First-principles data

compound, symmetry, method, remark, lowest optical phonon frequency at Γ (imaginary shown as negative) [cm-1]
HfAg2, "P6/mmm, No. 191", DFT-r2SCAN, doubtful, 54.26
Zr3CoNi2Si3, "P-62m, No. 189", PET-OMat-S (machine-learned potential), -, 141.9